Computed values

| crystal | symmetry | method | result |
|---|---|---|---|
| vlasovite (Na2ZrSi4O11) | C2/c, #15 | r²SCAN | mean Bader basin volume V_Bader of Na 9.4 Å³; mean Bader basin volume V_Bader of Zr 10.0 Å³; mean Bader basin volume V_Bader of Si 2.8 Å³; mean Bader basin volume V_Bader of O 17.7 Å³ |
| orthorhombic Mg2Ru5GaB2 | Pmc2_1, #26 | r²SCAN | mean Bader basin volume V_Bader of Mg 5.2 Å³; mean Bader basin volume V_Bader of Ru 18.0 Å³; mean Bader basin volume V_Bader of Ga 12.2 Å³; mean Bader basin volume V_Bader of B 7.8 Å³ |
| NaHg2IO6 | R-3 | r²SCAN | mean Bader basin volume V_Bader of Na 7.6 Å³; mean Bader basin volume V_Bader of Hg 18.7 Å³; mean Bader basin volume V_Bader of I 8.4 Å³; mean Bader basin volume V_Bader of O 12.9 Å³ |
| PbBAsO5 | P31 | r²SCAN | mean Bader basin volume V_Bader of Pb 20.6 Å³; mean Bader basin volume V_Bader of B 1.2 Å³; mean Bader basin volume V_Bader of As 7.9 Å³; mean Bader basin volume V_Bader of O 14.6 Å³ |
| monoclinic Na2LiCrF6 | P2_1/c, #14 | r2SCAN+U | mean Bader basin volume V_Bader of Na 8.0 Å³; mean Bader basin volume V_Bader of Li 2.9 Å³; mean Bader basin volume V_Bader of Cr 7.4 Å³; mean Bader basin volume V_Bader of F 13.8 Å³ |
| Tl2YGaI6 | R3 | r2SCAN+rVV10 | mean Bader basin volume V_Bader of Tl 35.5 Å³; mean Bader basin volume V_Bader of Y 16.0 Å³; mean Bader basin volume V_Bader of Ga 23.8 Å³; mean Bader basin volume V_Bader of I 51.4 Å³ |
| rhombohedral Mg2Sc3VS8 | R-3m, #166 | r²SCAN | mean Bader basin volume V_Bader of Mg 6.5 Å³; mean Bader basin volume V_Bader of Sc 10.0 Å³; mean Bader basin volume V_Bader of V 10.1 Å³; mean Bader basin volume V_Bader of S 30.2 Å³ |
| tetragonal Sr2RhPt3Ga4 | P-4m2, #115 | r²SCAN | mean Bader basin volume V_Bader of Sr 17.6 Å³; mean Bader basin volume V_Bader of Rh 21.0 Å³; mean Bader basin volume V_Bader of Pt 26.2 Å³; mean Bader basin volume V_Bader of Ga 14.9 Å³ |